RPBE on r2SCAN geometries run on MoP [P-6m2], dissolved Pt, rich limits set by the pure elements or spontaneous vacancies, ignoring other compounds (remark: the same calculation in r2SCAN missed its lab check) finished: Mo-rich equilibrium activation enthalpy of diffusion via V_P, with its most stable site as the zero of energy = 2.99 eV, P-rich equilibrium activation enthalpy of diffusion via V_P, with its most stable site as the zero of energy = 6.32 eV